[r2SCAN with semicore states] InGaZnO4 in the amorphous state, Zn atom (bonded to 4 O at 1.94 to 2.07 Å), quenched structure 8, no defects (remark: such values missed their lab check; a learned potential made the glass): ⁶⁷Zn NMR quadrupolar coupling parameter C_Q = 26.1 MHz
[LAK on r2SCAN geometries] amorphous In-Ga-Zn oxide (In:Ga:Zn = 1:1:4), Zn atom (bonded to 4 O; 3.74 Å from the defect) at an O vacancy holding one H (charge -1; as H on metal; the missing O was bonded to 4 Zn; nearest metals Zn at 1.5 Å, Zn at 1.7 Å, In at 2.1 Å, Zn at 2.7 Å and Zn at 3.3 Å) (remark: such values missed their lab check; a learned potential made the glass; it may ionize in a larger cell; metals trap two of the electrons, and in HSE06 such forms are almost never as stable as charge +1): ⁶⁷Zn NMR quadrupolar coupling parameter C_Q = -15.0 MHz